Ba2ScTaO6 [Amm2, no. 38]
functional: MACE-MPA-0 (machine-learned potential)
V/N: 14.6 A^3/atom